Calculated properties

[LAK on r2SCAN geometries] underdense amorphous InGaZnO₄ of density 5.24 g/cm³, Zn atom (bonded to 4 O; 3.64 Å from the defect) at interstitial H (charge +1; as a hydroxyl; nearest metals In at 2.6 Å, In at 2.7 Å, In at 2.7 Å, Zn at 2.7 Å and Zn at 3.6 Å) (remark: such values missed their lab check; a learned potential made the glass; the sign means little, as η is near 1): ⁶⁷Zn NQCC (C_Q) = 24.6 MHz